1. bulk cubic (Fm-3m) HfO2: one-shot HSE06 on r2SCAN+rVV10 orbitals and geometries (remark: not checked against measurements) energy relative to the bulk monoclinic (P21/c) phase 238.1 meV per cation